ordered W0.5Mo0.5GeSi (100) surface (C2/m, No. 12), 16.2 Å thick film
functional: BLYP
electronic density of states near the Fermi level (within about 0.2 eV): 0.452 states/eV per atom

hexagonal close-packed Ru (10-10) surface, 9.4 Å thick film
functional: DFT (PBEsol)
electronic density of states near the Fermi level (within about 0.2 eV): 1.339 states/eV per atom

WMo3 (Immm), (010) surface, 4.4 Å film
functional: DFT (r2SCAN)
electronic density of states near the Fermi level (within about 0.2 eV): 0.996 states/eV per atom

Ni2AuIn2 (11-20) surface (P3m1, No. 156), 8.6 Å thick film
functional: DFT (PBE)
electronic density of states near the Fermi level (within about 0.2 eV): 0.537 states/eV per atom

orthorhombic Ta2NiSe5, 2D sheet, layer count 1
functional: DFT (PBE)
electronic density of states near the Fermi level (within about 0.2 eV): 0.212 states/eV per atom

Ru2NiSi6 (100) surface (Immm, No. 71), 7.7 Å thick film
functional: DFT (PBEsol)
electronic density of states near the Fermi level (within about 0.2 eV): 0.417 states/eV per atom

GaSe (P63/mmc), (10-10) surface, 9.8 Å film
functional: DFT (PBE)
electronic density of states near the Fermi level (within about 0.2 eV): 0.308 states/eV per atom

Ca2N (11-20) surface (R-3m, No. 166), 3.6 Å thick film
functional: WC
electronic density of states near the Fermi level (within about 0.2 eV): 0.273 states/eV per atom